Calculated properties

compound	symmetry	system	theory	result	observed
trigonal PbAl2C2	P-3m1, #164	-	SevenNet-l3i5 (machine-learned potential)	second-order elastic constant C44 16.80 GPa; Poisson's ratio ν_H in the Hill approximation 0.332; longitudinal sound velocity v_l (polycrystalline) 5.002 km s⁻¹; polycrystalline transverse sound velocity 2.507 km s⁻¹; θ_D from the mean sound velocity 341.1 K	-
hexagonal TaMoN2	P-6m2, #187	-	PET-OMAD-S (machine-learned potential)	second-order elastic constant C44 256.6 GPa; Poisson's ratio ν_H in the Hill approximation 0.247; longitudinal sound velocity v_l (polycrystalline) 6.993 km s⁻¹; polycrystalline transverse sound velocity 4.053 km s⁻¹; θ_D from the mean sound velocity 617.3 K	-
hawleyite (CdS)	-	P = 2 GPa	PBEsol	second-order elastic constant C44 24.49 GPa; Poisson's ratio ν_H in the Hill approximation 0.394; longitudinal sound velocity v_l (polycrystalline) 4.300 km s⁻¹; polycrystalline transverse sound velocity 1.796 km s⁻¹; θ_D from the mean sound velocity 209.8 K	CdS (P63mc) at ambient pressure: longitudinal speed of sound 4.25 km/s (single crystal, low temperature, resonant Brillouin scattering), Debye temperature 219 K; CdS (hexagonal, P63mc) at ambient pressure: Poisson's ratio 0.38 (293 K, polycrystal average from single-crystal data); CdS (hexagonal, class 6mm, P63mc) at ambient pressure: transverse speed of sound 1800 m/s (piezoelectrically stiffened shear mode v4D)
tetragonal GaAl2P2As	I-4m2, #119	-	PET-OMAD-S (machine-learned potential)	second-order elastic constant C44 52.34 GPa; Poisson's ratio ν_H in the Hill approximation 0.275; empirically predicted hardness H_V 6.104 GPa; longitudinal sound velocity v_l (polycrystalline) 6.173 km s⁻¹; polycrystalline transverse sound velocity 3.442 km s⁻¹; θ_D from the mean sound velocity 412.7 K	-